Within rVV10, V4Se5S3 (Cm) is found to have an energy of mixing from VSe2 and VS2 in the R-3m structure of -3.260 meV/atom and a Poisson's ratio (Hill average) of 0.282.